First-principles data

* B2AsSb (P-4m2, No. 115), -2% isotropic strain within the (001) plane: DFT-r2SCAN strain energy Es 10.93 meV atom⁻¹, mean in-plane stress (negative in compression) -5.647 GPa
* NaBiCl4, atomically thin sheet, strained +4% along both in-plane axes: PBEsol+D3 strain energy Es 6.485 meV atom⁻¹, mean in-plane stress (σxx + σyy)/2 (negative in compression) 0.653 N/m
* LuBi2O4Cl (P4/mmm), -1.5% biaxial strain in the (001) plane, other dimensions held: PBEsol+D3 strain energy Es 6.965 meV atom⁻¹, mean in-plane stress (negative in compression) -4.619 GPa
* TiTaWCo9 (P3m1), -1.2% uniaxial strain along [0001]: EAM (force field) strain energy Es 1.528 meV atom⁻¹, uniaxial stress (tension positive) -3.265 GPa
* MgZnO2 (P3m1), +1.5% biaxial strain in the (0001) plane: DFT (LDA) strain energy Es 2.974 meV atom⁻¹, mean in-plane stress (negative in compression) 2.765 GPa
* K3TaNb2O9 (P4/mmm), +2.25% shear strain between [001] and [110]: DFT-PBEsol strain energy Es 1.924 meV atom⁻¹, σ_shear 2.170 GPa
* Cu2InGaSe4 (I-4, No. 82), ε_[001] = +4.5%, uniaxial: vdW-DF strain energy Es 5.950 meV atom⁻¹, uniaxial stress (tension positive) 1.596 GPa
* Ge4S7Se (P3m1, No. 156), +3% isotropic strain within the (0001) plane: MACE-MPA-0+D3(BJ) (machine-learned potential) strain energy Es 19.74 meV atom⁻¹, mean in-plane stress (negative in compression) 4.894 GPa
* Ge3Sn (P-4m2, No. 115), ε_[110] = +2.4%, uniaxial: PET-OMAD-S (machine-learned potential) strain energy Es 2.593 meV atom⁻¹, uniaxial stress (tension positive) 1.409 GPa
* epsilon-InSe (P-6m2, No. 187), -2% isotropic strain within the (0001) plane: CHGNet 0.3.0+D3(BJ) (machine-learned potential) strain energy Es 2.058 meV atom⁻¹, mean in-plane stress (negative in compression) -0.628 GPa
* HfTiN2 (P4/mmm, No. 123), [100], [001] shear strain component = +3.6%: PET-OMAD-S (machine-learned potential) strain energy Es 5.011 meV atom⁻¹, σ_shear 4.118 GPa
* SrTiO3 (P63/mmc, No. 194), +3.6% isotropic strain within the (0001) plane: PET-OMAD-S (machine-learned potential) strain energy Es 27.82 meV atom⁻¹, mean in-plane stress (negative in compression) 9.732 GPa
* Ba2RuNbO6 (P4/mmm), +1% biaxial strain in the (001) plane: SevenNet-l3i5 (machine-learned potential) strain energy Es 2.692 meV atom⁻¹, mean in-plane stress (negative in compression) 3.082 GPa
* rutile GeO2 (P42/mnm), +2% biaxial strain in the (100) plane, other dimensions held: revPBE+D3(BJ) strain energy Es 12.42 meV atom⁻¹, mean in-plane stress (negative in compression) 10.11 GPa
* MoSTe (R3m), +1.5% biaxial strain in the (0001) plane: PBE+D3(BJ) strain energy Es 5.406 meV atom⁻¹, mean in-plane stress (negative in compression) 2.956 GPa
* Sr2TiSnO6 (Fm-3m, No. 225), +1% isotropic strain within the (001) plane: DFT-PBEsol strain energy Es 2.499 meV atom⁻¹, mean in-plane stress (negative in compression) 3.388 GPa
* Ge2Sb2S5 (Cm), +2% biaxial strain in the (001) plane, other dimensions held: MACE-MPA-0 (machine-learned potential) strain energy Es 2.642 meV atom⁻¹, mean in-plane stress (negative in compression) 0.896 GPa
* Ni2B (I4/mcm), +2% biaxial strain in the (100) plane, other dimensions held: PET-OMAD-S (machine-learned potential) strain energy Es 11.63 meV atom⁻¹, mean in-plane stress (negative in compression) 10.49 GPa
* MgZnF4 (Cmmm, No. 65), -2.25% isotropic strain within the (001) plane: PET-OMAD-S (machine-learned potential) strain energy Es 5.997 meV atom⁻¹, mean in-plane stress (negative in compression) -3.812 GPa
* Sn3SiGe2 (Imm2), +2% biaxial strain in the (001) plane, other dimensions held: DFT-PBE strain energy Es 7.580 meV atom⁻¹, mean in-plane stress (negative in compression) 1.976 GPa
* W2GeSi3 (Pm), +3% uniaxial strain along [001], other dimensions held: SevenNet-l3i5 (machine-learned potential) strain energy Es 12.76 meV atom⁻¹, uniaxial stress (tension positive) 8.972 GPa
* HfZrO4 (Pc), -0.75% biaxial strain in the (100) plane: PET-OMAD-S (machine-learned potential) strain energy Es 1.538 meV atom⁻¹, mean in-plane stress (negative in compression) -2.848 GPa
* Ba2SrTi3O9 (Pm, No. 6), under biaxial strain of +1.6% in the (001) plane, other dimensions fixed: PET-MAD-S 1.6 (machine-learned potential) strain energy Es 5.862 meV atom⁻¹, mean in-plane stress (negative in compression) 4.412 GPa
* ScCuS2 (P3m1, No. 156), uniaxial [0001] strain of -2.4%, laterally clamped: DFT-PBEsol strain energy Es 5.720 meV atom⁻¹, uniaxial stress (tension positive) -4.211 GPa
* GaAlAsSb (R3m, No. 160), +1.5% isotropic strain within the (0001) plane: DFT-PBE (remark: doubtful: it includes the strain energy of another functional's geometry) strain energy Es -3.407 meV atom⁻¹
* C40 HfSn2, +2.4% isotropic strain within the (0001) plane: r²SCAN+SOC (remark: doubtful) strain energy Es 16.93 meV atom⁻¹
* Pb3SnSe4 (P4/mmm, No. 123), uniaxial [110] strain of +2.4%, laterally clamped: DFT-PBE strain energy Es 5.332 meV atom⁻¹, uniaxial stress (tension positive) 2.358 GPa
* delafossite CuRhO2, ε_[1-100] = -0.8%, uniaxial: DFT-r2SCAN strain energy Es 0.422 meV atom⁻¹, uniaxial stress (tension positive) -1.275 GPa
* Ni4Si3Ge (Pm, No. 6), -2.4% isotropic strain within the (010) plane: DFT-PBEsol (remark: doubtful) strain energy Es 6.650 meV atom⁻¹
* Pb8SSe7 (Amm2, No. 38), uniaxial [100] strain of +2%, laterally clamped: GFN1-xTB (tight binding) strain energy Es 8.605 meV atom⁻¹, uniaxial stress (tension positive) 5.111 GPa
* perovskite-type RbNbO3 (Amm2, No. 38), uniaxial [001] strain of +2.4%, laterally clamped: PET-OMat-S (machine-learned potential) strain energy Es 2.518 meV atom⁻¹, uniaxial stress (tension positive) 2.187 GPa
* RhCo3 (Cmmm, No. 65), -0.8% isotropic strain within the (010) plane: MACE-MPA-0 (machine-learned potential) strain energy Es 1.570 meV atom⁻¹, mean in-plane stress (negative in compression) -2.651 GPa